Simulation summary

Crystal, Symmetry, Case, Method, Remark, Result
RbAgHgSe2, "C2/m, No. 12", -, r2SCAN, -, lattice constant a 14.04 Å; lattice constant b 4.426 Å; lattice constant c 10.06 Å; density 5.999 g/cm³; mean distance to the nearest neighbour 2.773 Å; β of the conventional cell 102.2 °
ordered GeS0.5Se0.25Te0.25, "R3m, No. 160", "Se(Te)^{×}, vs. pure elements, 32 atoms/cell", LDA, doubtful: it includes the strain energy of another functional's geometry, defect formation energy -0.2 eV